Calculated properties

Q: What does PBEsol + Landauer transport give for the Σ7 (21-30)[0001] symmetric tilt grain boundary in hcp Ti (remark: the same calculation in r2SCAN missed its lab check; a lower structure may exist; may depend on the cell's size; its magnetic state is unsure)?
A: The RA_↑ is 4.80 fΩ m² and the AR_↓ is 4.81 fΩ m².